Q: What does r2SCAN ΔSCF on r2SCAN+rVV10 geometries give for an O atom (in C4H10AlO3; bonded to 2 O) of the adsorbed product of the step O-AlEt2* + O3 → O-AlEt(CH2CH2-OOOH)* (earlier: AlEt3 monomer binds at O-H and loses Et as C2H6) on α-cristobalite SiO2(101) with 4.9 single silanols per nm² (coverage 0.61 per nm²) (remark: not checked against measurements; the product may have lower forms)?
A: The initial-state part of the O 1s shift (relative to O bonded to 2 O in gaseous O3) is -5.01 eV.